Within r²SCAN, Ba2PtIrO6 in C2/m is found to have an average Bader volume of Ba of 22.0 Å^3, an average Bader volume of Pt of 18.6 Å^3, an average Bader volume of Ir of 11.2 Å^3 and an average Bader volume of O of 12.4 Å^3.
Within r²SCAN, Zr₇Ru₃ in No. 186 is found to have an average Bader volume of Zr of 17.9 Å^3 and an average Bader volume of Ru of 26.9 Å^3.
Within r²SCAN, NbV₆Mo₃ in No. 11 is found to have an average Bader volume of Nb of 17.7 Å^3, an average Bader volume of V of 11.9 Å^3 and an average Bader volume of Mo of 18.4 Å^3.
La₄ZrZn₅ in No. 123 was studied in r²SCAN, where its average Bader volume of La equals 25.4 Å^3, its average Bader volume of Zr equals 18.7 Å^3 and its average Bader volume of Zn equals 25.1 Å^3.